Calculated properties

[PBE0-D3(BJ)//ωB97X-D3(BJ)] gaseous NbBr2, name: niobium dibromide (remark: the doublet is spin-contaminated, so the true gap may differ much): electronic energy of the doublet relative to the quartet = 0.59 eV
[PBE0-D3(BJ)//ωB97X-D3(BJ)] gaseous CoI⁺, quartet, cation of: cobalt monoiodide (remark: the doublet is spin-contaminated, so the true gap may differ much; an electronic state is unsure): electronic energy of the doublet relative to the quartet = 0.66 eV
[B2GP-PLYP-D3(BJ)//ωB97X-D3(BJ)] gaseous Os(OH)2⁻, quartet, anion of: dihydroxoosmium (remark: the doublet is spin-contaminated, so the true gap may differ much): electronic energy of the doublet relative to the quartet = 0.48 eV
[PBE0-D3(BJ)//ωB97X-D3(BJ)] gaseous Fe(CO)⁻, quartet, anion of: carbonyliron (remark: the doublet is spin-contaminated, so the true gap may differ much): electronic energy of the doublet relative to the quartet = 0.46 eV
[r2SCAN-D4//ωB97X-D3(BJ)] gaseous MoHF2, name: difluorohydridomolybdenum (remark: the doublet is spin-contaminated, so the true gap may differ much): electronic energy of the doublet relative to the quartet = 0.51 eV
[r2SCAN-D4//ωB97X-D3(BJ)] gaseous TaI3⁻, quartet, anion of: tantalum triiodide (remark: the doublet is spin-contaminated, so the true gap may differ much): electronic energy of the doublet relative to the quartet = 0.40 eV
[ωB97M-V//ωB97X-D3(BJ)] gaseous MoSF2⁻, quartet, anion of: difluorosulfidomolybdenum: electronic energy of the doublet relative to the quartet = 0.22 eV
[PBE0-D3(BJ)//ωB97X-D3(BJ)] gaseous Ru(OMe), name: methoxoruthenium (remark: the doublet is spin-contaminated, so the true gap may differ much): electronic energy of the doublet relative to the quartet = 0.55 eV